Calculated properties

Compound; Space group; Case; measured; Theory; Remark; Result
CdMnSe2; Pm; -; -; DFT-PBEsol; -; conduction-band effective mass 0.15 m_e
rhombohedral Cd2Zn3S3Se2; R3m; under biaxial strain of +1.6% in the (0001) plane; -; DFT (LDA); -; mean atomic volume 22.4 Å³/atom
olivine lithium iron(II) arsenate; Pnma; -; -; DFT-PBEsol; not the ground state; formation enthalpy -1.44 eV/atom
cubic Pt2CuHg; Fm-3m; -; -; DFT-PBEsol; -; "cell parameter a 6.268 angstrom; density ρ 17.65 g/cm^3; avg. NN distance rNN 2.714 angstrom"
HfVSe2Te2; -; atomically thin sheet; -; DFT-PBEsol; -; "avg. NN distance rNN 2.601 angstrom; thickness d from the bottommost to the topmost atom 3.414 angstrom; cell parameter a 3.624 angstrom; unit cell dimension b 6.244 angstrom; mean V-site bond distance (CN = 6) 2.627 angstrom"
hexagonal Ca2STe; P-6m2; -; -; optB88-vdW; -; mean atomic volume 34.2 Å³/atom
zinc-blende GaP; F-43m; -; smallest direct gap 2.9 eV (300 K); HSE03; -; theoretical lowest direct bandgap 2.688 eV
ScInN2; R-3m; +1.6% biaxial strain in the (0001) plane; -; PET-OMat-S+D3(BJ) (machine-learned potential); -; mean atomic volume 12.2 Å³/atom
hexagonal CdSmPd; P-62m; -; -; LDA (VWN); -; magnetization M 1.97 μB per atom
monoclinic W3Ti2Si4; C2/m; in the W3Zr2Si4 lattice; -; DFT-PBEsol; -; DOS within ~0.2 eV of EF 0.599 states/eV per atom
monoclinic MgPdTe4; P2_1/c; -; -; DFT-PBEsol; -; "d_min(Te–first shell) 2.668 angstrom; first-shell Te bond distance (max.) 2.981 angstrom"
trigonal MgZnO2; P3m1; uniaxial strain ∥ [1-100]: -1%; Mg0.5Zn0.5O (alloy): band gap 4.5 eV (film); GW (G0W0@LDA); -; theoretical bandgap 3.63 eV
beta-LiAl; Fd-3m; +3% uniaxial strain along [001], other dimensions held; -; DFT-PBE; -; "DOS within ~0.2 eV of EF 0.177 states/eV per atom; average Fermi velocity 5.854 10⁵ m/s; strain energy Es 2.691 meV atom⁻¹; axial stress under uniaxial loading (tensile positive) 1.781 GPa"
monoclinic HfGe2SiO8; C2/m; -; -; DFT-r2SCAN; -; conduction-band effective mass 0.37 m_e
orthorhombic Li2Sr2CTe; Pmn2_1; uniaxial strain ∥ [100]: -1.6%; -; PET-OMat-S (machine-learned potential); -; mean atomic volume 22.9 Å³/atom
tetragonal niobium monoarsenide; I4_1md; -; density 7.93 g/cm³ (tetragonal), a = 3.452, c = 11.68 Å (NbAs type); DFT-PBEsol; -; "density ρ 8.118 g/cm^3; avg. NN distance rNN 2.604 angstrom; cell parameter a 3.440 angstrom; length of lattice vector c 11.60 angstrom; mean As-site bond distance (CN = 6) 2.608 angstrom"
orthorhombic IrCo3; Cmc2_1; -; -; DFT-PBE; -; "cell parameter a 8.292 angstrom; unit cell dimension b 5.134 angstrom; length of lattice vector c 4.494 angstrom; density ρ 12.81 g/cm^3; avg. NN distance rNN 2.524 angstrom"
Cu3NbSe2S2; Cmm2; -; -; DFT-r2SCAN; -; theoretical lowest direct bandgap 2.080 eV
CaNi2SnO6; Amm2; -; -; PBE+U; -; mean atomic volume 11.1 Å³/atom
D019 Ti3Ga; P63/mmc; -0.75% uniaxial strain along [11-20]; -; DFT-r2SCAN; -; average lateral strain 0.249 %
tetragonal In5As4Sb; I-4m2; sheared by +2.25% between the [100] and [001] axes; -; MACE-MPA-0+D3(BJ) (machine-learned potential); -; "strain energy Es 1.368 meV atom⁻¹; shear stress 0.652 GPa"
orthorhombic MgHgSeTe; Pmm2; -; -; DFT-r2SCAN; doubtful: it includes the strain energy of another functional's geometry; formation enthalpy -0.71 eV/atom
CdZnSeS; Pmm2; -; -; DFT-PBE; without LO-TO splitting; maximum zone-center phonon frequency (no LO-TO splitting) 255 cm-1
PbSi3C2Ge2; Cmm2; at 5 GPa; -; DFT-PBEsol; -; mean atomic volume 16.0 Å³/atom